We ran r2SCAN+D3(BJ) on Bi2Sb2STe5 (#10) and found that its heat of formation is -0.22 eV atom⁻¹.
We ran DFT-HSE06 on the (0 0 1) surface plane of HfS2 (hafnium sulfide) (#227) (10.2 Å thick layer) and found that its surface energy per unit area is 0.56 J/m².
We ran r2SCAN+rVV10 on MoOBr4 (#1) and found that its average volume per atom is 25.9 Å³ per atom.
We ran DFT-PBEsol on the Cs2Sb2Al2O7(10-10) surface (#164) (9.9 Å thick layer) and found that its electron affinity χ is 2.88 eV.
When Ba7SrPb2Te10 (barium strontium lead telluride) (#38) is calculated with PET-MAD-S 1.6 (machine-learned potential), the Γ-point frequency of the computational cell's topmost phonon branch is 132.4 cm^-1.
When the (0 1 0) surface plane of SrCuInSe3 (strontium copper indium selenide) (#11) (8.1 Å thick layer) is calculated with r2SCAN+D3(BJ)-ATM, the E_vac − E_VBM is 5.17 eV.
We ran DFT-PBEsol on intermetallic ZrTi2Pd5 (#44) (remark: doubtful: the cell and its end members may not have kept one structure) and found that its enthalpy of mixing ΔH_mix from the P4/mmm end members Ti3Pd5 and Zr3Pd5 is 11.83 meV atom⁻¹.
When the point defect Mn_Mg in cubic MgO2 (substituted fraction x = 1/16) is calculated with r2SCAN+rVV10, the net spin magnetic moment per cell is 5 μ_B and the highest spin moment of any atom is 4.324 μ_B.
When the intermetallic CaIrSn(10-10) surface (#189) (12.4 Å thick layer) is calculated with DFT-PBEsol (remark: doubtful), the electronic density of states near the Fermi level (within about 0.2 eV) is 0.482 states/eV per atom.
We ran rMS-RPBEl on intermetallic VWMoRu (#216) and found that its electronic density of states near the Fermi level (within about 0.4 eV) is 0.945 states/eV per atom.
When HfTi4N5 (hafnium titanium nitride) (#139) is calculated with DFT-PBEsol, the lowest zone-center optical phonon frequency (negative if imaginary) is 119.8 cm^-1.
When KCaAs (potassium calcium arsenide) (#129) is calculated with TASK, the conduction-band effective mass is 1.01 m_0.
We ran DFT-PBEsol on the intermetallic Ta7Nb(1 0 0) surface (#139) (7.0 Å thick layer) and found that its vacuum work function is 4.87 eV.
We ran r2SCAN+D3(BJ)+SOC on the (11-20) surface of NbAuAl (P-6m2) (13.1 Å film) and found that its vacuum work function is 4.69 eV.
When intermetallic CuPdAu10 (#12) is calculated with PBEsol+DMFT, the largest screened d-shell local moment in the paramagnetic phase is 0.014 μ_B, the largest instantaneous d-shell magnetic moment is 0.614 μ_B and the m*/m_band is 1.005.
When the point defect Sn_Al (next to 4 N) in Al5N4As (#8) (substituted fraction x = 1/15) is calculated with SOGGA, the substitution energy is 3.90 eV.
We ran DFT-r2SCAN on the intermetallic Y4Ru3Ni(1 0 0) surface (#139) (9.5 Å thick layer) and found that its electronic density of states near the Fermi level (within about 0.2 eV) is 0.810 states/eV per atom.
We ran DFT-r2SCAN on the point defect Pt_Pd (next to 6 Cu and 8 Pd) in intermetallic Pd7Cu4Ga (#164) (substituted fraction x = 1/21) and found that its substitution energy is -0.02 eV.
We ran DFT-r2SCAN on the point defect Lu_Sc in cubic Laves phase ScIr2 (substituted fraction x = 1/8) and found that its substitution energy is -0.19 eV.
We ran MACE-MPA-0 (machine-learned potential) on the intermetallic La3IrPt(1 1 0) surface (#12) (8.2 Å thick layer) and found that its surface energy per unit area is 0.77 J/m².
We ran r2SCAN+SOC on Ag substituting for Fe in FeSi (Pm-3m) (12.5% Ag) and found that its net spin magnetic moment per cell is 3.313 μ_B, its highest spin moment of any atom is 0.782 μ_B and its maximum absolute local orbital moment is 0.009 μ_B.
We ran HISS+SOC on the (0 1 0) surface plane of HgZn2Te3 (mercury zinc telluride) (#44) (6.6 Å thick layer) and found that its electron affinity χ is 3.37 eV.
When the point defect Mn_Fe in Ca2LaFeO6 (calcium lanthanum iron oxide) (#148) (substituted fraction x = 1/4) is calculated with DFT-PBEsol (remark: not the ground state), the net spin magnetic moment per cell is 11 μ_B and the highest spin moment of any atom is 2.309 μ_B.
We ran DFT-HSE06 on intermetallic RuPtNi3Al5 (#99) and found that its electronic density of states near the Fermi level (within about 0.2 eV) is 0.272 states/eV per atom.